Simulation summary

r²SCAN gives P on C's site at the C core of the Frank partial of vacancy type in hexagonal SiC (silicon carbide) (P63mc) (4H polytype, b = 1/4[0001], ξ along ⟨11-20⟩, faulted (0001) plane, lowest-energy core among those searched, 12.3 Å line length per defect) a distance from P to its nearest atom (at the core, charge +1) of 1.81 Å, a Löwdin charge of P (at the core, charge +1) of 0.62 e, a distance of its best site from the core's centre (charge +1) of 0.3 Å and an excess Voronoi volume of its best site in the clean core (charge +1) of -14.0 %.
harmonic transition-state theory on rev-vdW-DF2 predicts that the surface reaction MoF5* + SiI3* → MoF4* + SiFI3* on an Mo/Si-terminated (110) slab of tetragonal MoSi2 (remark: this method missed its lab check on barriers; only an estimate, as no saddle converged; further bonds break past the saddle) has a log10 of the forward rate constant in s⁻¹ (200 °C, per site at unit coverages) of 4.6, a log10 of the forward rate constant in s⁻¹ (300 °C, per site at unit coverages) of 6.1, a log10 of the forward rate constant in s⁻¹ (400 °C, per site at unit coverages) of 7.2 and a log10 of the backward rate constant in s⁻¹ (300 °C, per site at unit coverages) of -1.8.
HSE06 predicts that Sc/V co-doped tetragonal Hf0.5Zr0.5O2 (P42/nmc) with 9.38% Sc and 9.38% V on the cation sites (zero external stress, random alloy modelled by one Hf13Zr13Sc3V3O64 SQS) (remark: the same calculation in r2SCAN+rVV10 missed its lab check; the tetragonal cell is distorted, and is tetragonal only on average) has a mean static permittivity (at fixed strain) of 41.1, a lowest principal static permittivity (at fixed strain) of 21.7, a middle principal static permittivity (at fixed strain) of 45.0 and a highest principal static permittivity (at fixed strain) of 56.8.
r²SCAN predicts that MgZnO2 in space group Pmc2₁ doped to 1.3×10²¹ cm⁻³ with Sb on the Mg sublattice (6.25% of sites) (ordered alloy, neutral dopants (periodic supercell), pristine r2SCAN lattice, site symmetry C_s, spin-orbit coupling excluded) (remark: not checked against measurements; another form is close in energy, and other methods may prefer it) has a theoretical mean energy of the lowest impurity band in the gap (above the valence band edge) of 0.08 eV, a theoretical bottom of the lowest impurity band in the gap (above the valence band edge) of 0.04 eV, a theoretical top of the lowest impurity band in the gap (above the valence band edge) of 0.12 eV, a filling of the lowest impurity band in the gap of 100 %, a share on Sb of the lowest impurity band in the gap of 0.0 % and a share on Sb's neighbors of the lowest impurity band in the gap of 18 %.
ωB97M-V/SMD//B3LYP-D4 predicts that the aqueous cleavage of the Si-O bond of Si(OH)3-OB(OH)3⁻ (a cluster model of borosilicate glass) by HO2⁻ (keeping its O-O bond) (extra explicit waters: 3, etchant: 1 M, mechanism: associative) (remark: this method missed its lab check; continuum solvation is poor at so high a charge) has a Gibbs energy barrier at 25 °C (largest rise from the reactants or any minimum reached first) of 63.2 kJ/mol, a log10 of the Eyring rate per bond in s⁻¹ (25 °C, 1 mol/L of etchant) of 1.7 and a log10 of the second-order Eyring rate constant per bond in L mol⁻¹ s⁻¹ (25 °C, dilute limit) of 1.7.
DD-PBE0 on HSE06 geometries predicts that the tellurium–vacancy complex (Te_P–V_Ga) in GaP (gallium phosphide) (charge +1, spin 3/2, about C3v symmetry, nucleus: Ga with 4 P at 2.35 to 2.36 Å, 2.35 Å from the atom with the most spin, mean of 6 alike) (remark: the ground state is unsure) has a net spin on the atom (in its Voronoi cell) of 0.009 electrons.
optB86b-vdW on r²SCAN geometries predicts that a nickel substitutional on ruthenium (Ni_Ru) in cubic RuSi (ruthenium monosilicide) (Pm-3m) (remark: not checked against measurements) has a solution energy (against bulk Ni and bulk Ru) of 1.36 eV.
r²SCAN gives cubic W (tungsten) (Pm-3n) (A15 crystal, stretched in the [100] direction, cell otherwise free to relax) (remark: past the first instability in r2SCAN) a volume change (at 15% tensile strain) of 8.4 %, a volume change (at 17.5% tensile strain) of 9.8 %, a volume change (at 20% tensile strain) of 11.2 %, a volume change (at 22.5% tensile strain) of 12.7 %, a volume change (at 25% tensile strain) of 14.2 % and a volume change (at 27.5% tensile strain) of 15.6 %.
PBEsol on r²SCAN geometries gives In migration by the vacancy mechanism in Ni3Si (Pm-3m) (starting from In on Ni's site and a vacancy of Ni, whose lowest pair has In moved to Si's site) (remark: the same calculation in r2SCAN missed its lab check; an upper bound) an activation energy of diffusion at a fixed vacancy concentration of 0.74 eV.
rev-vdW-DF2 predicts that Mo((CH3)3CN)2Cl2 adsorbed on Mo(110) precovered with 9.1 O per nm² (periodic surface cell of 1.75 square nanometres) (remark: an adsorbed state may be short-lived; it may split as it lands) has a Mo-Cl bond length within the adsorbate of 2.65 Å.
rev-vdW-DF2 predicts that the band of the torsion of NH2 bonded to Hf (mixed with the wag of NH2 bonded to Hf; one mode per cell) at the reacting site before the step N-HfCl(NH2)2* + NH3 → N-Hf(NH2)3* + HCl (earlier: HfCl4 binds at N-H and loses Cl as HCl, then NH3 replaces the grafted group's Cl with NH2, releasing HCl (twice)) on β-Si3N4(0001) with 6.0 NH2 and 6.0 NH per nm² (1.5 nm² cell) (remark: not checked against measurements; less sure, as it couples to atoms that were held) has an infrared intensity (per cell, field normal to the surface) of 9.2 km/mol.
LAK with a full core hole on r²SCAN geometries predicts that an O atom (neighbours Ga at 1.90 Å (which has 4 O), In at 2.09 Å (5 O), In at 2.22 Å (6 O), In at 2.43 Å (6 O); 2.0 Å from the defect) at an O vacancy (charge +2; the missing O was bonded to 2 In and 1 Ga; nearest metals Ga at 1.7 Å, In at 2.1 Å, In at 2.3 Å, In at 3.2 Å and Ga at 3.3 Å) in amorphous In-Ga-Zn oxide (In:Ga:Zn = 3:1:1) (remark: such values missed their lab check; a learned potential made the glass) has a shift of the onset of the O K-edge absorption (relative to the same atom without the defect) of 0.70 eV and a shift of the centroid of the O K-edge absorption (relative to the same atom without the defect) of 0.02 eV.